Computed values

We ran r2SCANh on Cd7SnSi8P16 (I-4) (no spin) and found that its ρ is 3.94 g cm⁻³.

We ran DFT (r2SCAN) on defect chalcopyrite CdAl2Se4 (I-4) and found that its ρ is 4.39 g cm⁻³, its decomposition energy (negative if stable) is -24 meV atom⁻¹ and its crystal binding energy relative to isolated atoms is 3.60 eV atom⁻¹. Experiment gives it a density of 4.54 g/cm³ (tetragonal, chalcopyrite type, calculated from X-ray cell).

When GaSe2 (P-1) is calculated with DFT (r2SCAN), the ρ is 4.62 g cm⁻³, the decomposition energy (negative if stable) is 83 meV atom⁻¹ and the crystal binding energy relative to isolated atoms is 3.13 eV atom⁻¹.

We ran r2SCAN+rVV10 on TaTeS (P21/m) and found that its ρ is 8.08 g cm⁻³, its decomposition energy (negative if stable) is 59 meV atom⁻¹, its crystal binding energy relative to isolated atoms is 5.43 eV atom⁻¹ and its Fermi-level density of states is 0.41 per eV per atom.

When LaCu2Al4Si (Pmm2) is calculated with r2SCAN+rVV10, the ρ is 4.74 g cm⁻³, the decomposition energy (negative if stable) is 114 meV atom⁻¹, the crystal binding energy relative to isolated atoms is 4.39 eV atom⁻¹ and the Fermi-level density of states is 0.21 per eV per atom.

When Th5NiBi3 (P63/mcm) is calculated with DFT (r2SCAN), the ρ is 11.67 g cm⁻³, the decomposition energy (negative if stable) is -22 meV atom⁻¹, the crystal binding energy relative to isolated atoms is 5.21 eV atom⁻¹ and the Fermi-level density of states is 0.94 per eV per atom.

We ran r2SCAN+rVV10 on In4AsP3 (I-42m) and found that its ρ is 4.98 g cm⁻³, its decomposition energy (negative if stable) is 2 meV atom⁻¹ and its crystal binding energy relative to isolated atoms is 3.39 eV atom⁻¹.

We ran DFT (r2SCAN) on Ca3Ni4Ge4 (Immm) and found that its ρ is 5.76 g cm⁻³, its decomposition energy (negative if stable) is 105 meV atom⁻¹, its crystal binding energy relative to isolated atoms is 4.14 eV atom⁻¹ and its Fermi-level density of states is 0.58 per eV per atom.